Computed values

Compound  Space group  Case  Method  Magnetization M [μB per atom]
trigonal PrLi₃Sb₂  P-3m1  (10-10) facet, 3.9 Å film  MGGAC  0.34